Computed values

At the rev-vdW-DF2 level, a neutral Ni vacancy (next to 5 Si and 3 V) in VNi2Si3 [R3m] (24-atom cell) shows a mean density of states in a window of roughly ±0.4 eV centred on E$_F$ of 0.540 states/eV per atom.
According to vdW-DF2, a neutral vacant lanthanum site (Vac$_{\mathrm{La}}$) in a sheet of LaH$_2$Cl (supercell of 72 atoms) (remark: doubtful: the cell's symmetry or starting geometry may have kept it from a lower structure) has a calculated largest energy gap near the Fermi level of 1.408 eV and a calculated gap between the highest occupied and lowest unoccupied levels of 0.000 eV.
At the r2SCAN level, Ti$_4$CoNi$_3$ [Amm2] shows a ΔE$_f$ of -0.36 eV/atom.
According to r2SCAN, a neutral As vacancy in HfZrSbAs [P-6m2] (32-atom cell) has an average outward breathing displacement of the defect's nearest neighbours of -0.063 Å and a largest displacement magnitude among host-lattice atoms of 0.123 Å.
At the r2SCAN level, GaB$_2$As$_3$ [Cm] shows a length of lattice vector a of 6.245 Å, a cell length b of 10.75 Å, a c lattice constant of 3.561 Å, a calculated density of 5.346 g/cm^3, a mean nearest-neighbour distance of 2.137 Å and an average bond length from Ga to its 4 closest atoms of 2.395 Å.
At the PBEsol level, Mg$_2$In$_3$ [R-3m] shows a ΔE$_f$ of -0.08 eV/atom.
At the AM05 level, ordered Cd$_{0.125}$Hg$_{0.125}$Zn$_{0.75}$Te$_{0.375}$Se$_{0.625}$ [Cm] shows a calculated energy gap of 0.35 eV.
According to optB88-vdW, silver incorporated on the mercury sublattice (Ag$_{\mathrm{Hg}}$) (site 2 of 5) in Hg$_5$ZnS$_6$ [P3m1] (1 of 20 replaced) (remark: doubtful: the moment doesn't fit the electron count, so bands are partly filled on this k-mesh) has a calculated gap between the highest occupied and lowest unoccupied levels of 0.000 eV.
According to SevenNet-l3i5 (machine-learned potential), Ba$_2$Sr$_2$P$_2$O (100) [I4/mmm] (12.1 Å thick layer) has a surface formation energy of 0.57 J/m2.
At the HSE06 level, L11-ordered AuCu (remark: doubtful: it includes the strain energy of another functional's geometry) shows a ΔE$_f$ of -0.01 eV/atom. Experimentally, AuCu (phase not stated) has a formation enthalpy of -4.46 kcal/mol (298.15 K).
At the PBEsol level, InGa$_2$P$_2$Sb (010) [Cm] (4.1 Å thick layer) shows a surface formation energy of 0.53 J/m2.
At the PET-OMAD-S (machine-learned potential) level, ordered TiMo$_{0.5}$W$_{0.5}$Ge$_2$Si$_2$ [C222] shows a cell volume per atom of 14.3 Å^3/atom.
At the r2SCAN level, Lu$_2$Si$_2$O$_7$ [C2/m] shows a bulk modulus K of 158 GPa.
According to LDA, neutral antisite silver on the nickel sublattice (Ag$_{\mathrm{Ni}}$) in Mg$_2$NiAg [P4/mmm] (32-atom supercell, elemental reference states) (remark: doubtful: it includes the strain energy of another functional's geometry) has an E$_{form}$ of -0.27 eV.
According to vdW-DF-cx, MoCr [Pm-3m] (remark: doubtful: it includes the strain energy of another functional's geometry) has a ΔE$_f$ of 0.06 eV/atom.
At the vdW-DF3-opt2 level, TaWMo$_2$C$_4$ (11-20) [P3m1] (4.4 Å thick layer) shows a calculated energy gap of 0.00 eV.
At the PBEsol level, silver incorporated on the nickel sublattice (Ag$_{\mathrm{Ni}}$) in Tb$_2$NiAs$_2$ [P6$_3$/mmc] (1 of 6 replaced) shows a mean density of states in a window of roughly ±0.4 eV centred on E$_F$ of 2.598 states/eV per atom, a spin polarization near E$_F$ of -88.44 %, a total magnetization of the cell of 71.81 μB and a maximum spin magnetic moment on a single atom of 5.878 μB.
At the PBEsol level, a neutral O vacancy (site 2 of 2) in SrCaMo2O8 [I-4m2] (36-atom cell, from the pure elements) shows an E$_{form}$ of 5.08 eV.
At the PBEsol level, Ag$_2$GaBO$_4$ [I-4] shows a single-crystal elastic constant C44 of 21.33 GPa, a Poisson's ratio (Hill) of 0.420, a longitudinal wave velocity of the polycrystalline aggregate of 5.303 km/s, an isotropic aggregate V$_S$ of 1.973 km/s and a Debye temperature from elastic constants of 298.7 K.
According to r2SCAN, ordered PbHgSe$_{1.75}$S$_{0.25}$ [P3m1] has a cell volume per atom of 29.7 Å^3/atom.
According to r2SCAN, Ir$_5$Pt (100) [Cmmm] (5.8 Å thick layer) has a calculated energy gap of 0.00 eV.
At the r2SCAN+SOC level, a neutral Sr vacancy (16-fold site) in Sr5Al6 [P-6m2] (33-atom cell) shows a mean density of states in a window of roughly ±0.4 eV centred on E$_F$ of 0.610 states/eV per atom.
At the r2SCAN+SOC level, the (110) surface of ZrAg5 [C2/m] (11.0 Å film) shows a work function Φ of 4.14 eV.
According to HSE06, the (110) surface of RuPtNi2 [P4/mmm] (5.6 Å film) (remark: doubtful) has a mean density of states in a window of roughly ±0.2 eV centred on E$_F$ of 0.665 states/eV per atom.